AsIn6NP4 [P3m1], neutral Va_{P} defect (site 1 of 4), 36-atom simulation cell, with respect to the elemental phases; r²SCAN (remark: doubtful); formation enthalpy: 2.75 eV
Fe5NiAl6 [Cmmm], (010) surface, 12.1 Å film; PBEsol; specific surface energy: 2.34 J/m²
Ge5Se2Sn2Te5 [Cm], neutral Va_{Ge} defect (site 1 of 5), 42-atom simulation cell, with respect to the elemental phases; r2SCAN+SOC (remark: doubtful: it includes the strain energy of another functional's geometry); formation enthalpy: 0.31 eV
CuInSTe [Cc], (010) surface, 4.1 Å film; PBEsol; ionization energy: 5.11 eV
Ga6RhY2 [P-3], neutral N_{i} defect, 27-atom simulation cell, with respect to the elemental phases; rMS-RPBEl (remark: doubtful: it includes the strain energy of another functional's geometry); formation enthalpy: 0.72 eV
BaRhIrSn2 [P4/nmm], (100) surface, 6.9 Å film; PBEsol; specific surface energy: 0.97 J/m²
Al2As3Ga [Cmc2_1], (010) facet, film thickness 10.4 Å; HSE06; computed energy gap: 2.00 eV
AlGeLaO5 [C2/c], neutral Va_{La} defect, periodic cell with 32 atoms; PBEsol; total magnetization of the cell: 3 μ_B; largest atomic spin magnetic moment: 0.617 μ_B